Simulation summary

## hexagonal BaPt (P6_3/mmc)
DFT-r2SCAN results
cell volume per atom: 38.3 Å3/atom

## tetragonal HgNa2Sr2 (P4/mmm)
DFT-r2SCAN results
density: 3.66 g/cm³
energy relative to competing phases: 17 meV atom⁻¹
crystal binding energy relative to isolated atoms: 1.47 eV/atom
density of states at the Fermi level: 0.45 per eV per atom

## monoclinic Hf5Ni3Sb5Tc2 (C2)
r2SCAN, from the Fermi surface results
direction-averaged plasma frequency: 1.32 eV

## Cs2MgSiO4 (I-4)
r2SCAN, of the electrons alone, at long wavelengths results
refractive index n: 1.720
optical anisotropy Δn: 0.001

## trigonal N7Si5 (P-3)
DFT-r2SCAN results
magnetic moment per atom: 0.00 Bohr magnetons per atom

## monoclinic N2NaNb (Cm)
r2SCAN+rVV10 results
E_f: -1.04 eV/atom

## hexagonal Re3Tc (P6_3/mmc)
time-dependent LDA results
main peak position of the TDDFT energy-loss function: 28.2 eV

## monoclinic Br6KRb (P2/m)
DFT-HSE06 results
theoretical bandgap: 3.27 eV